DFT results

| Crystal | Symmetry | Theory | Remark | Heat of formation [eV per atom] |
|---|---|---|---|---|
| Ni7Pd2 | P-31m | MACE-MPA-0 (machine-learned potential) | - | 0.06 |
| Mg3Zn4STe6 | R3m | MACE-MPA-0 (machine-learned potential) | - | -0.71 |
| NaAc2FeO6 | Fm-3m | r2SCAN+rVV10 | not the ground state | -2.75 |
| CuTa2W5 | Pm | PBEsol | - | 0.11 |
| ordered In0.5Ga0.5Sb | P4/mmm | LDA | - | 0.04 |
| InGa2Al3As6 | R3 | r2SCAN | - | -0.52 |
| Na2NbBr4I2 | I4/mmm | PBEsol | - | -1.11 |
| V2GaSi | P6_3/mmc | MS-PBEl | doubtful: it includes the strain energy of another functional's geometry | 0.02 |
| HfZr4C4P | I4/mmm | MACE-MPA-0 (machine-learned potential) | - | -0.87 |
| Cu2CdSnSe3Te | Ama2 | AM05 | doubtful: it includes the strain energy of another functional's geometry | -0.21 |
| Hf3Ti2Se7Te3 | P3m1 | rev-vdW-DF2 | - | -1.10 |
| LuInCl6 | C2/c | r2SCAN+D3(BJ) | - | -2.01 |
| PbZn4S3Se2 | Imm2 | PET-MAD-S 1.6 (machine-learned potential) | - | -0.81 |
| BiHBrI | P3m1 | SevenNet-0+D3(BJ) (machine-learned potential) | - | -0.45 |
| Ca2MnZnO2SeS | P3m1 | r2SCAN | - | -2.09 |
| Ca2AgPd3Al4 | P-4m2 | revTPSS | doubtful: it includes the strain energy of another functional's geometry | -0.56 |